BaGeSiS4 [P21/m] / r²SCAN+rVV10 / elastic constant (C46): 4.4 GPa
barberiite (BF4H4N) / r²SCAN+rVV10 / elastic constant (C44): 9.0 GPa / elastic constant (C55): 16.0 GPa / elastic constant (C66): 13.7 GPa
PdSe3Si [C2/m] / r²SCAN+rVV10 / elastic constant (C46): 3.0 GPa
Y4Pd3Pt [Pm] / r²SCAN / elastic constant (C44): 37.6 GPa / elastic constant (C55): 29.4 GPa / elastic constant (C66): 40.4 GPa / elastic constant (C15): 1.1 GPa / elastic constant (C25): 0.3 GPa / elastic constant (C35): -0.3 GPa
B2CeRu [Pnma] / r²SCAN / elastic constant (C44): 136 GPa / elastic constant (C55): 85.3 GPa / elastic constant (C66): 115 GPa
Sc3HfSb4 [Cmmm] / r²SCAN+rVV10 / elastic constant (C44): 31.6 GPa / elastic constant (C55): 82.3 GPa / elastic constant (C66): 31.6 GPa
Al2CuSSe3 [P1] / r²SCAN / elastic constant (C24): 1.7 GPa / elastic constant (C25): 0.7 GPa / elastic constant (C26): -1.6 GPa / elastic constant (C34): 1.6 GPa / elastic constant (C35): 1.9 GPa / elastic constant (C36): -0.8 GPa
Sr8AgIn2 [C2/m] / r²SCAN / elastic constant (C44): 16.4 GPa / elastic constant (C55): 7.4 GPa / elastic constant (C66): 16.4 GPa / elastic constant (C15): -3.0 GPa / elastic constant (C25): 0.7 GPa / elastic constant (C35): -2.4 GPa
WNiP [P-62m] / r²SCAN / elastic constant (C11): 414 GPa / elastic constant (C12): 231 GPa / elastic constant (C13): 211 GPa / elastic constant (C33): 334 GPa / elastic constant (C44): 101 GPa
Mg4Zn [I4/m] / r²SCAN / elastic constant (C16): 3.5 GPa
F5MgV [C2/c] / r²SCAN+U (remark: elastically unstable) / elastic constant (C11): 210 GPa / elastic constant (C12): 23.3 GPa / elastic constant (C13): 62.3 GPa / elastic constant (C22): 191 GPa / elastic constant (C23): 55.0 GPa / elastic constant (C33): 131 GPa
Ag2LaSiSn [I4mm] / r²SCAN / elastic constant (C11): 138 GPa / elastic constant (C12): 49.8 GPa / elastic constant (C13): 62.2 GPa / elastic constant (C33): 129 GPa / elastic constant (C44): 56.6 GPa / elastic constant (C66): 40.0 GPa
KAu(NO3)4 [P21/c] / r²SCAN / elastic constant (C44): 3.2 GPa / elastic constant (C55): 6.2 GPa / elastic constant (C66): 8.4 GPa / elastic constant (C15): -1.3 GPa / elastic constant (C25): -1.1 GPa / elastic constant (C35): 3.2 GPa
Ni6SbSi [P4/mmm] / r²SCAN / elastic constant (C11): 310 GPa / elastic constant (C12): 157 GPa / elastic constant (C13): 161 GPa / elastic constant (C33): 302 GPa / elastic constant (C44): 105 GPa / elastic constant (C66): 105 GPa
AlBa2Cu2F12 [P-1] / r²SCAN / elastic constant (C45): -3.6 GPa / elastic constant (C46): 0.1 GPa / elastic constant (C56): -1.8 GPa
Mn2Zr3S8 [C2/m] / r²SCAN / elastic constant (C11): 85.1 GPa / elastic constant (C12): 29.3 GPa / elastic constant (C13): 40.4 GPa / elastic constant (C22): 129 GPa / elastic constant (C23): 45.5 GPa / elastic constant (C33): 125 GPa